{"formula": "monoclinic HfO2(001) film on an amorphous SiO2 substrate", "case": "Hf atom (bonded to 7 O at 1.92 to 2.77 Å; 3.2 Å from the defect's centre; 0.6 Å into the monoclinic HfO2 from the interface) at interstitial H (charge -1; 1.2 Å into the monoclinic HfO2 from the interface) in a stack", "xc": "HSE06 ΔSCF", "remark": "atoms' shifts narrowly missed their lab check; one small model of the interface; the frozen core made Hf's shifts 21% too large in test molecules", "Hf 4f CLS vs. the same atom with the defect absent [eV]": -0.34}
{"formula": "Si(001) with an overlayer of HfO2", "case": "Hf atom (bonded to 5 O at 2.01 to 2.11 Å; 3.6 Å into the amorphous HfO2 from the interface) in a stack", "xc": "r2SCAN ΔSCF on HSE06 geometries", "remark": "atoms' shifts narrowly missed their lab check; one small model of the interface; a final state kept from drawing electrons into an empty level; the frozen core made Hf's shifts 21% too large in test molecules", "hafnium 4f binding energy minus its average over the interior of the amorphous HfO2 layer [eV]": 0.36}
{"formula": "HfO2 on (110) GaAs", "case": "Hf atom (bonded to 5 O at 1.97 to 2.24 Å and 1 As at 2.91 Å; 1.9 Å into the amorphous HfO2 from the interface) in a stack", "xc": "PBEsol ΔSCF on HSE06 geometries", "remark": "atoms' shifts narrowly missed their lab check; one small model of the interface; the frozen core made Hf's shifts 21% too large in test molecules", "hafnium 4f binding energy minus its average over the interior of the amorphous HfO2 layer [eV]": -0.16, "Hf 4f binding energy shift without final-state screening, measured from the average line inside the amorphous HfO2 [eV]": 0.17, "total minus initial-state Hf 4f core-level shift (both relative to the mean line inside the amorphous HfO2) [eV]": -0.33}
{"formula": "monoclinic HfO2", "sg": "P21/c", "case": "F on O's site next to a vacancy of Hf, charge -3, on the O site with 3 Hf at 2.04 to 2.14 Å, atom: Hf with 6 O at 2.05 to 2.23 Å and 1 F at 2.16 Å, 2.2 Å from the defect", "xc": "r2SCAN ΔSCF", "remark": "such values missed their lab check, which had only other elements; the frozen core may make Hf's shifts 10 to 20% too large", "binding-energy shift of the Hf 4f photoemission peak from its position in the defect-free material [eV]": -0.38, "initial-state component of the hafnium 4f XPS chemical shift, referenced to the defect-free host [eV]": -0.40, "screening contribution to the Hf 4f binding-energy shift with respect to the pristine crystal [eV]": 0.02}
{"formula": "HfO2 on (0001) GaN", "case": "Hf atom (bonded to 6 O at 2.00 to 2.20 Å; 1.9 Å into the amorphous HfO2 from the interface at the Ga face (0001) of GaN) in a stack", "xc": "HSE06 ΔSCF", "remark": "atoms' shifts narrowly missed their lab check; one small model of the interface; the frozen core made Hf's shifts 21% too large in test molecules", "hafnium 4f binding energy minus its average over the interior of the amorphous HfO2 layer [eV]": 0.00}
{"formula": "m-HfO2(010) with TiN(001) top and bottom electrodes", "case": "Hf atom (bonded to 5 O at 2.00 to 2.13 Å and 2 N at 2.19 to 2.62 Å; bonded to the added N; 2.7 Å into the monoclinic HfO2(010) from the electrode's outer plane) at interstitial N (2.1 Å into the monoclinic HfO2(010) from the electrode's outer plane) in a stack", "xc": "r2SCAN ΔSCF", "remark": "atoms' shifts narrowly missed their lab check; one small model of the interface; the stack has a lower, rebuilt form; includes a wider rearrangement of the stack; atoms move off their sites; without the defect, a final state screened by an electron from the metal, up to 1 eV under the poorly screened one; a final state screened by an electron from the metal, up to 1 eV under the poorly screened one; the frozen core made Hf's shifts 21% too large in test molecules", "Hf 4f CLS vs. the same atom with the defect absent [eV]": 0.14}
{"formula": "amorphous HfO2 on amorphous Al2O3", "case": "Hf atom (bonded to 5 O at 1.99 to 2.12 Å; 2.4 Å from the defect's centre; 0.4 Å into the amorphous HfO2 from the interface) at an O vacancy (charge 0; 1.9 Å into the amorphous Al2O3 from the interface) in a stack", "xc": "r2SCAN ΔSCF on HSE06 geometries", "remark": "atoms' shifts narrowly missed their lab check; one small model of the interface; the frozen core made Hf's shifts 21% too large in test molecules", "Hf 4f core-level shift with respect to the mean binding energy in the interior of a-HfO2 without the defect [eV]": -0.27}
{"formula": "Ge(001) with an overlayer of HfO2", "case": "Hf atom (bonded to 6 O at 2.01 to 2.34 Å; 5.9 Å into the amorphous HfO2 from the interface) in a stack", "xc": "PBEsol ΔSCF on HSE06 geometries", "remark": "atoms' shifts narrowly missed their lab check; one small model of the interface; the frozen core made Hf's shifts 21% too large in test molecules", "hafnium 4f binding energy minus its average over the interior of the amorphous HfO2 layer [eV]": 0.28, "Hf 4f binding energy shift without final-state screening, measured from the average line inside the amorphous HfO2 [eV]": 0.29, "total minus initial-state Hf 4f core-level shift (both relative to the mean line inside the amorphous HfO2) [eV]": -0.01}
{"formula": "ZrHfO4", "sg": "Pc", "case": "O–Si defect pair (O(i)–Si(Hf)), polar orthorhombic phase, Hf and Zr in alternate (001) planes, charge -2, on the O site with 2 Hf at 2.04 to 2.13 Å and 1 Zr at 2.17 Å and the O site with 2 Zr at 2.03 to 2.16 Å and 1 Hf at 2.13 Å, atom: Hf with 8 O at 2.05 to 2.34 Å, 2.2 Å from the defect", "xc": "r2SCAN ΔSCF", "remark": "such values missed their lab check, which had only other elements; the frozen core may make Hf's shifts 10 to 20% too large", "binding-energy shift of the Hf 4f photoemission peak from its position in the defect-free material [eV]": -0.45, "initial-state component of the hafnium 4f XPS chemical shift, referenced to the defect-free host [eV]": -0.40, "screening contribution to the Hf 4f binding-energy shift with respect to the pristine crystal [eV]": -0.05}
{"formula": "a-HfO2/a-SiO2 between TiN(001) electrodes with 1.7 extra O atoms per nm²", "case": "Hf atom (bonded to 6 O at 2.00 to 2.25 Å; bonded to the added O; 2.9 Å into the amorphous HfO2 from the electrode's outer plane) at interstitial O (2.0 Å into the amorphous HfO2 from the electrode's outer plane) in a stack", "xc": "r2SCAN ΔSCF", "remark": "atoms' shifts narrowly missed their lab check; one small model of the interface; includes a wider rearrangement of the stack; atoms move off their sites; without the defect, a final state screened by an electron from the metal, up to 1 eV under the poorly screened one; a final state screened by an electron from the metal, up to 1 eV under the poorly screened one; the frozen core made Hf's shifts 21% too large in test molecules", "Hf 4f CLS vs. the same atom with the defect absent [eV]": 0.12}
{"formula": "a-HfO2/1L-MoS2 heterostructure", "case": "Hf atom (bonded to 6 O at 1.92 to 2.42 Å; 5.7 Å into the amorphous HfO2 from the interface) in a stack", "xc": "HSE06 ΔSCF on HSE06+D3(BJ) geometries", "remark": "atoms' shifts narrowly missed their lab check; one small model of the interface; the frozen core made Hf's shifts 21% too large in test molecules", "hafnium 4f binding energy minus its average over the interior of the amorphous HfO2 layer [eV]": -0.30}
{"formula": "HfO2 on Si(110) with an interfacial SiO2 layer", "case": "Hf atom (bonded to 6 O at 2.01 to 2.20 Å; 5.0 Å into the amorphous HfO2 from the SiO2/HfO2 interface nearest the channel's upper face) in a stack", "xc": "r2SCAN ΔSCF on HSE06 geometries", "remark": "atoms' shifts narrowly missed their lab check; one small model of the interface; a final state kept from drawing electrons into an empty level; the frozen core made Hf's shifts 21% too large in test molecules", "hafnium 4f binding energy minus its average over the interior of the amorphous HfO2 layer [eV]": 0.16}
{"formula": "monoclinic HfO2(010) between W(110) electrodes with 5.6 more O per nm²", "case": "Hf atom (bonded to 6 O at 2.01 to 2.30 Å and 1 N at 2.26 Å; bonded to the added N; 2.7 Å into the monoclinic HfO2(010) from the electrode's outer plane) at interstitial N (1.7 Å into the monoclinic HfO2(010) from the electrode's outer plane) in a stack", "xc": "PBEsol ΔSCF on r2SCAN geometries", "remark": "atoms' shifts narrowly missed their lab check; one small model of the interface; atoms move off their sites; without the defect, a final state screened by an electron from the metal, up to 1 eV under the poorly screened one; a final state screened by an electron from the metal, up to 1 eV under the poorly screened one; the frozen core made Hf's shifts 21% too large in test molecules", "Hf 4f CLS vs. the same atom with the defect absent [eV]": -0.20, "initial-state component of the Hf 4f CLS vs. the same atom in the defect-free cell [eV]": -0.34, "core-hole screening contribution to the Hf 4f shift with respect to the same atom in the absence of the defect [eV]": 0.14}
{"formula": "a-Hf0.5Zr0.5O2/a-SiO2 stack", "case": "Hf atom (bonded to 6 O at 1.95 to 2.18 Å; 0.2 Å into the amorphous Hf0.5Zr0.5O2 from the interface) in a stack", "xc": "PBEsol ΔSCF on HSE06 geometries", "remark": "atoms' shifts narrowly missed their lab check; one small model of the interface; the frozen core made Hf's shifts 21% too large in test molecules", "hafnium 4f binding energy minus its average over the interior of the amorphous Hf0.5Zr0.5O2 layer [eV]": -0.09, "Hf 4f binding energy shift without final-state screening, measured from the average line inside the amorphous Hf0.5Zr0.5O2 [eV]": -0.41, "total minus initial-state Hf 4f core-level shift (both relative to the mean line inside the amorphous Hf0.5Zr0.5O2) [eV]": 0.32}